First-principles data

## Ta₅MnFe₄ [P4/mmm]
r2SCAN results
mean Bader effective charge QB of Ta: 0.81 e
mean Bader effective charge QB of Mn: -0.72 e
mean Bader effective charge QB of Fe: -0.84 e

## Gd₈Sn₃O₈ [C2/m]
r2SCAN results
mean Bader effective charge QB of Gd: 1.94 e
mean Bader effective charge QB of Sn: -1.43 e
mean Bader effective charge QB of O: -1.40 e

## NaPt₃O₄ [Pm3̄n]
r2SCAN results
mean Bader effective charge QB of Na: 0.88 e
mean Bader effective charge QB of Pt: 1.00 e
mean Bader effective charge QB of O: -0.97 e

## RbSnVCl6 [P312]
r2SCAN+U+rVV10 results
mean Bader effective charge QB of Rb: 0.88 e
mean Bader effective charge QB of Sn: 1.38 e
mean Bader effective charge QB of V: 1.78 e
mean Bader effective charge QB of Cl: -0.67 e

## SrCaPCl [P3m1]
r2SCAN+rVV10 results
mean Bader effective charge QB of Sr: 1.50 e
mean Bader effective charge QB of Ca: 1.45 e
mean Bader effective charge QB of P: -2.08 e
mean Bader effective charge QB of Cl: -0.87 e

## Na₄EuSi₂Se₆ [C2]
r2SCAN+rVV10 results
mean Bader effective charge QB of Na: 0.86 e
mean Bader effective charge QB of Eu: 1.47 e
mean Bader effective charge QB of Si: 1.67 e
mean Bader effective charge QB of Se: -1.37 e

## C10H8CaO11Zn [P2/c]
r2SCAN+rVV10 results
mean Bader effective charge QB of Ca: 1.70 e
mean Bader effective charge QB of Zn: 1.37 e
mean Bader effective charge QB of H: 0.49 e
mean Bader effective charge QB of C: 0.69 e
mean Bader effective charge QB of O: -1.26 e

## C₁₄H₁₅ClCuN₂O₇ [P1̄]
r2SCAN+rVV10 results
mean Bader effective charge QB of N: -1.32 e
mean Bader effective charge QB of H: 0.28 e
mean Bader effective charge QB of Cu: 1.13 e
mean Bader effective charge QB of C: 0.47 e
mean Bader effective charge QB of O: -1.24 e
mean Bader effective charge QB of Cl: -0.65 e

## IrPdAs [P4/nmm]
r2SCAN results
mean Bader effective charge QB of Ir: -0.32 e
mean Bader effective charge QB of Pd: 0.03 e
mean Bader effective charge QB of As: 0.29 e

## Zn₂Ge₂As₃P [C2]
r2SCAN results
mean Bader effective charge QB of Zn: 0.60 e
mean Bader effective charge QB of Ge: 0.58 e
mean Bader effective charge QB of As: -0.55 e
mean Bader effective charge QB of P: -0.71 e

## MnPt₃Sb₈ [R3̄]
r2SCAN results
mean Bader effective charge QB of Mn: 0.56 e
mean Bader effective charge QB of Pt: -0.87 e
mean Bader effective charge QB of Sb: 0.25 e

## ZnH₂C₄O₄ [C2/c]
r2SCAN results
mean Bader effective charge QB of Zn: 1.41 e
mean Bader effective charge QB of H: 0.13 e
mean Bader effective charge QB of C: 0.84 e
mean Bader effective charge QB of O: -1.25 e

## MgHfCuAu [F-43m]
r2SCAN results
mean Bader effective charge QB of Mg: 1.59 e
mean Bader effective charge QB of Hf: 1.61 e
mean Bader effective charge QB of Cu: -1.01 e
mean Bader effective charge QB of Au: -2.19 e

## MgNi2As [Cmcm]
r2SCAN results
mean Bader effective charge QB of Mg: 1.62 e
mean Bader effective charge QB of Ni: -0.44 e
mean Bader effective charge QB of As: -0.74 e

## C₁₄S₄F₈ [P2₁/c]
r2SCAN+rVV10 results
mean Bader effective charge QB of C: 0.30 e
mean Bader effective charge QB of S: 0.27 e
mean Bader effective charge QB of F: -0.66 e

## NaAg5Cl8 [I-4]
r2SCAN+rVV10 results
mean Bader effective charge QB of Na: 0.88 e
mean Bader effective charge QB of Ag: 0.72 e
mean Bader effective charge QB of Cl: -0.56 e

## Ir₃PtGa₄ [P4/mmm]
r2SCAN results
mean Bader effective charge QB of Ir: -0.89 e
mean Bader effective charge QB of Pt: -0.76 e
mean Bader effective charge QB of Ga: 0.86 e

## LiUNbO₆ [P2₁/c]
r2SCAN results
mean Bader effective charge QB of Li: 0.92 e
mean Bader effective charge QB of U: 3.06 e
mean Bader effective charge QB of Nb: 2.85 e
mean Bader effective charge QB of O: -1.14 e

## Ac₂TlIn [Fm3̄m]
r2SCAN results
mean Bader effective charge QB of Ac: 1.35 e
mean Bader effective charge QB of Tl: -1.31 e
mean Bader effective charge QB of In: -1.39 e

## Y₂Ni₄CuGa₃ [P4̄m2]
r2SCAN results
mean Bader effective charge QB of Y: 1.73 e
mean Bader effective charge QB of Ni: -0.64 e
mean Bader effective charge QB of Cu: -0.31 e
mean Bader effective charge QB of Ga: -0.19 e

## BaLaMnO₄ [Pnma]
r2SCAN+U results
mean Bader effective charge QB of Ba: 1.55 e
mean Bader effective charge QB of La: 2.11 e
mean Bader effective charge QB of Mn: 1.70 e
mean Bader effective charge QB of O: -1.34 e

## NaAg₂ICl₈ [P2/m]
r2SCAN+rVV10 results
mean Bader effective charge QB of Na: 0.89 e
mean Bader effective charge QB of Ag: 0.84 e
mean Bader effective charge QB of I: 1.18 e
mean Bader effective charge QB of Cl: -0.47 e

## Sr₂Ir₄InGe₃ [P4̄m2]
r2SCAN results
mean Bader effective charge QB of Sr: 1.41 e
mean Bader effective charge QB of Ir: -1.06 e
mean Bader effective charge QB of In: 0.62 e
mean Bader effective charge QB of Ge: 0.26 e

## C13H9N3O6S2 [P-1]
r2SCAN+rVV10 results
mean Bader effective charge QB of C: 0.01 e
mean Bader effective charge QB of H: 0.12 e
mean Bader effective charge QB of O: -0.48 e
mean Bader effective charge QB of N: 0.39 e
mean Bader effective charge QB of S: 0.27 e